Computed values

Within r²SCAN+U+rVV10, trigonal MnGeTeO6 (P321, No. 150) is found to have a saturation magnetisation μ_0M_s of 0.00 T and an energy advantage of parallel spin alignment over the best alternative arrangement of -9 meV per magnetic atom.

Within r²SCAN+U, orthorhombic AgCrVO4 (Pmma, No. 51) (remark: the magnetic order is undecided) is found to have a saturation magnetisation μ_0M_s of 0.57 T.

Within r²SCAN+U, Gd2Ni2O5 (P21/m) is found to have a saturation magnetisation μ_0M_s of 0.00 T and an energy advantage of parallel spin alignment over the best alternative arrangement of -24 meV per magnetic atom.

In the lab, Fe3O4 (Fd-3m) shows a saturation magnetisation of 0.599 T. Fe3O4 (P2/m) was studied in r²SCAN+U, where its saturation magnetisation μ_0M_s equals 0.00 T and its energy advantage of parallel spin alignment over the best alternative arrangement equals -172 meV per magnetic atom.

Within r²SCAN+U, monoclinic FeO (C2/c, No. 15) is found to have a saturation magnetisation μ_0M_s of 0.00 T and an energy advantage of parallel spin alignment over the best alternative arrangement of -26 meV per magnetic atom.

tetragonal FeIr3 (I4/mmm, No. 139) was studied in r²SCAN, where its saturation magnetisation μ_0M_s equals 0.75 T, its magnitude of the spin polarization at the Fermi level equals 1 % and its energy advantage of parallel spin alignment over the best alternative arrangement equals 5 meV per magnetic atom.